Calculated properties

G0W0 with spin-orbit coupling run on NaSrBiF6 (space group Imm2) finished: computed electronic band gap = 7.3 eV
HSE run on AlBr2F (space group Cmc21, no. 36) finished: computed electronic band gap = 5.5 eV